* Ta2Nb in P-3m1: RPBE Ead of O using RPBE -2.338 eV
* monoclinic TiMoS3 (titanium molybdenum sulfide) in P2_1/m, (001) face, slab: large: RPBE Ead of O using RPBE -2.25 eV
* kotulskite (PdTe), (10-10) face: RPBE Ead of O using RPBE 1.806 eV, E_ads of OOH (RPBE) 4.26 eV, difference in adsorption energy (O minus OOH) calculated with the RPBE functional -2.46 eV
* rhombohedral Ir3S8 (iridium sulfide) in R-3, (02-21) face: RPBE Ead of O using RPBE 0.76 eV
* rhombohedral Hf-Nb-Sn compound Hf3Nb3Sn2(10-11) surface in R32: RPBE Ead of O using RPBE -2.842 eV
* tetragonal Sc-Mg-Mo compound ScMgMo(001) surface in P4/nmm: RPBE Ead of O using RPBE -1.83 eV
* B2 NiAl(110) surface in Pm-3m: RPBE Ead of O using RPBE -0.38 eV
* orthorhombic La-Sn-Bi compound LaSnBi(130) surface in Cmcm: RPBE Ead of O using RPBE -2.16 eV
* tetragonal ThSnSe (thorium tin selenide) in P4/nmm, (001) face: RPBE Ead of O using RPBE 0.03 eV, E_ads of CO (RPBE) -0.24 eV, difference in adsorption energy (O minus CO) calculated with the RPBE functional 0.27 eV
* PbSe2 in I4/mcm: RPBE (remark: relaxed again to a volume 8% larger than its try's) Ead of O using RPBE 1.94 eV, E_ads of CO (RPBE) -0.04 eV, difference in adsorption energy (O minus CO) calculated with the RPBE functional 1.98 eV
* Y2Ge5 in Pmmn, (001) surface, slab: large: RPBE Ead of O using RPBE -1.54 eV
* CdI2-type PdTe2(0001) surface: RPBE Ead of O using RPBE 1.909 eV, E_ads of OOH (RPBE) 4.32 eV, difference in adsorption energy (O minus OOH) calculated with the RPBE functional -2.41 eV